First-principles data

According to transition-state theory with Eckart tunneling on ωB97M-V//ωB97X-D3(BJ), the gas-phase reaction Al(CH3CH(CH3)O)(CH3)2 + Si(OH)(OSiH3)3 → Al(OSi(OSiH3)3)(CH3CH(CH3)O)(CH3) + CH4 (second reactant: a molecular model of a lone silanol; surface modeled: silica) (remark: not checked against measurements; overstated, as the saddle lies below the reactants) has a log10(k∞/cm³ molecule⁻¹ s⁻¹) at 100 °C of -14.1, a log10(k∞/cm³ molecule⁻¹ s⁻¹) at 200 °C of -15.0, a log10(k∞/cm³ molecule⁻¹ s⁻¹) at 300 °C of -15.6 and a log10(k∞/cm³ molecule⁻¹ s⁻¹) at 400 °C of -16.0.